According to HSE06, defect complex of C_O and H near the interface of amorphous HfO2 on amorphous In3GaZn2O8 (in the amorphous In3GaZn2O8, 2.5 Å away from interface 1) (remark: one site in one model; a metastable level; the glass itself may hold the carrier; the passivant doesn't stay bonded at the defect; includes a wider rearrangement of the stack; its depth differs with its charge; this method missed its lab check) has a (+4/+3) charge transition level above the VBM of amorphous In3GaZn2O8 of 1.86 eV.
At the HSE06 level, an O vacancy with extra NH, near the a-Al2O3/a-In3GaZn2O8 interface (in the amorphous In3GaZn2O8, 0.4 Å away from interface 1) (remark: one site in one model; a metastable level; the glass itself may hold the carrier; its depth differs with its charge; this method missed its lab check) shows a (+2/+1) charge transition level above the VBM of amorphous In3GaZn2O8 of 2.05 eV.